Computed values

At the r²SCAN+rVV10 level, LaBi$_{2}$ in Cmcm shows a formation energy of -0.88 eV per atom.
According to DFT (r2SCAN), CsZnBe$_{3}$F$_{9}$ in P$\bar{6}$c2 has a formation energy of -3.28 eV per atom.
At the DFT (r2SCAN) level, Y2NiGa in P4/mmm shows a formation energy of -0.48 eV per atom.
According to DFT (r2SCAN), Ba2Ni2Sb2N in C2/m has a formation energy of -0.70 eV per atom.